Crystal	System	Functional	Remark	Initial-state Zn 1s binding-energy shift (relative to its element's mean in the defect-free film) [eV]	Initial-state Zn 1s binding-energy shift (relative to the same atom without the defect) [eV]
low-density a-InGaZnO4 model with ρ = 4.75 g·cm⁻³	Zn atom (bonded to 4 O; 3.45 Å from the defect) at interstitial H (charge -1; as a hydroxyl; nearest metals Ga at 2.4 Å, In at 2.5 Å, In at 2.6 Å, In at 2.8 Å and Ga at 3.0 Å)	DFT (r2SCAN)	not checked against measurements; a learned potential made the glass; it may ionize in a larger cell; metals trap two of the electrons, and in HSE06 such forms are almost never as stable as charge +1; without the cell's charged background, about 0.2 eV higher per unit of positive charge; with the core hole its sign may differ	-0.69	-0.17